Simulation summary

According to r2SCAN+U shifted to the HSE06 gap, Na2CuCrF7 (space group Pnma) has a refractive index extrapolated to infinite wavelength of 1.45, an optical dielectric constant of 2.11, a refractive index at a wavelength of 589 nm of 1.46, a birefringence Δn at long wavelengths of 0.047, a birefringence at a wavelength of 589 nm of 0.053 and an Abbe number of 58. According to r2SCAN+U, Mg6NiCoO8 (space group P4/mmm) has a B0 of 175 GPa. According to r2SCAN, YRu3B2 (space group P6/mmm) has a formation energy per atom of -0.51 eV/atom. According to r2SCAN, ScPt3Zn2 (space group P-3m1) (remark: elastically unstable) has a ρ_calc of 13.8 g/cm^3. According to r2SCAN, TiFeIr4Zn2 (space group P4/mmm) has a formation energy per atom of -0.53 eV/atom. According to r2SCAN, Rb2SiH2F4 (space group C2/m) has a splitting of the top two valence bands of 0.42 eV. At the r2SCAN level, DyIrGe2 (space group Immm) shows a dysprosium 5d occupation number per atom of 2.2, a mean energy of the filled dysprosium 5d states measured from the Fermi level of -2.94 eV, an iridium 5d occupation number per atom of 8.1, a mean energy of the filled iridium 5d states measured from the Fermi level of -3.18 eV, a germanium 4s occupation number per atom of 1.4 and a mean energy of the filled germanium 4s states measured from the Fermi level of -9.08 eV. At the r2SCAN level, 193Ir Mössbauer spectroscopy of Y5Ir19Si12 (space group P-62m) shows an average isomer shift relative to Ir metal of -0.22 mm/s. According to r2SCAN, Y6NiAl2 (space group P-62m) has a principal EFG component Vzz at the Ni site of 7.61 ×10²¹ V/m², an asymmetry parameter of the electric field gradient at Ni of 0.00, an unsigned quadrupole coupling constant (QCC) of Ni of 29.8 MHz, a highest NQR transition frequency for Ni of 14.9 MHz, a principal EFG component Vzz at the Al site of 3.32 ×10²¹ V/m² and an asymmetry parameter of the electric field gradient at Al of 0.00. According to r2SCAN+rVV10, BaSn2As2 (space group R-3m) has a mean Bader charge on barium atoms of 1.28 e, a mean Bader charge on tin atoms of 0.51 e and a mean Bader charge on arsenic atoms of -1.15 e. According to r2SCAN, Ba2NiAu6Ge (space group R-3m) has a germanium 4s occupation number per atom of 1.6, a mean energy of the filled germanium 4s states measured from the Fermi level of -9.53 eV, a germanium 4p occupation number per atom of 3.4 and a mean energy of the filled germanium 4p states measured from the Fermi level of -3.98 eV. At the r2SCAN+rVV10 level, AuSiTe (space group C2/m) shows a reflectance (λ = 450 nm) of 49 %, a reflectance (λ = 550 nm) of 45 %, a reflectance (λ = 633 nm) of 46 % and a reflectance (λ = 650 nm) of 46 %.